crystal; system; theory; remark; activation energy of the vacancy hop relative to Cu's own (barrier difference less binding) [eV]
Ru_Cu in a-Cu₅₀Zr₅₀; mean over sites; RPBE on r2SCAN geometries; "the same calculation in r2SCAN missed its lab check; a learned potential made the glass; some hops end in hardly any well; only 1 site gave a value; sites were chosen for an easy hop of the host's atom"; -0.04